Q: What does the bands' velocities (r2SCAN, with PBEsol's spin-orbit correction) give for trigonal TaMoCN (space group P3m1, #156) (spin-orbit: if heavy)?
A: The Drude plasma frequency from r2SCAN, SOC-corrected where applicable is 1.78 eV.

Task: estimate the r2SCAN+rVV10 result for a (110) slab of orthorhombic Na$_2$Li$_2$Ca$_8$BiSb$_3$O$_4$ (space group Pmmm, #47) (remark: may be polar).
Answer: surface formation energy 1.07 J m-2